According to PBEsol+D3(BJ), Sn4SeS4 [I4/m] (remark: doubtful: it includes the strain energy of another functional's geometry) has a mixing energy relative to Sn4S5 and Sn4Se5 in the I4/m structure of 1.411 meV atom⁻¹.
According to DFT-r2SCAN, a neutral S-on-C antisite defect (S_C) in Y4CNS2 [P-3m1] (32-atom cell) has a mean radial displacement of the defect's first coordination shell (positive outward) of 0.138 Å and a maximum host-atom displacement of 0.138 Å.